{"compound": "MnHgSeTe", "space_group": "P3m1", "system": "(11-20) face, 6.6 Å thick", "method": "DFT-HSE06", "remark": "not the ground state", "calculated E_g [eV]": 1.55}
{"compound": "RuIrNiCu", "space_group": "Pmm2", "system": "(110) surface, 6.5 Å film", "method": "DFT (LDA)", "vacuum work function [eV]": 5.37}